First-principles data

Mo substituting for Ni at the (110) twin boundary in MnP-type NiSi, substituting on the most open Ni site, one solute atom per 0.68 nm² / r²SCAN (remark: not checked against measurements) / segregation energy from a substitutional site in bulk NiSi (negative if bound) -0.38 eV